{"compound": "antifluorite Rb2S", "space_group": "Fm-3m", "method": "GGA-PBEsol", "Voigt–Reuss–Hill shear modulus [GPa]": 8.07, "VRH-averaged elastic modulus E [GPa]": 21.11, "c11 [GPa]": 31.96, "c12 [GPa]": 11.53, "c44 [GPa]": 6.89}
{"compound": "Zn2STe", "space_group": "P3m1", "system": "-1% biaxial strain in the (0001) plane", "method": "GGA-PBE", "E_strain [meV atom⁻¹]": 2.075, "avg. in-plane stress (+ = tension) [GPa]": -1.134}
{"compound": "AsCHfTi", "space_group": "P3m1", "method": "r²SCAN", "ρ0λ within the basal plane [10⁻¹⁶ Ω m²]": 10.22, "ρ0λ along c [10⁻¹⁶ Ω m²]": 34.31}
{"compound": "cubic boron arsenide", "space_group": "F-43m", "system": "(111) biaxial strain, ε = -2.4%", "method": "r²SCAN", "directionally averaged hole effective mass (harmonic mean) [m₀]": 0.227, "E_strain [meV atom⁻¹]": 20.18, "avg. in-plane stress (+ = tension) [GPa]": -10.21}